Formula & Symmetry & Case & Functional & Remark & Result \\
\hline
BiSn4Te5 & No. 87 & (110)-oriented surface, 7.0 Å thick layer & BEEF-vdW & - & density of states within about 0.2 eV of the Fermi energy 0.416 states/eV per atom \\
Cu2NiMo & No. 99 & (110)-oriented surface, 7.3 Å thick layer & r²SCAN & - & mean nearest-neighbour distance 2.459 Å; slab thickness between the outermost nuclei 5.425 Å; closest atom–atom distance 2.414 Å \\
Sn2Mg2GeO8 & No. 5 & - & WC & - & electron effective mass m* 0.28 m_e \\
AsP & P3m1 & sheet, 4 layers & HSE06+D3(BJ) & doubtful & electron affinity χ 5.31 eV \\
Fe3Mn & No. 123 & - & r²SCAN & doubtful: it includes the strain energy of another functional's geometry & heat of formation 0.16 eV atom⁻¹ \\
Sn4SeTe3 & No. 13 & - & GGA-PBEsol & - & closest atom–atom distance 3.009 Å \\
AlCuAg2 & No. 99 & Sn_Al, 1/8 substitution & HSE & - & ΔE_sub 0.85 eV \\
Cd2Mg2KAs3 & No. 166 & (11-20)-oriented surface, 8.8 Å thick layer & HSE & - & surface energy per unit area 0.47 J/m^2 \\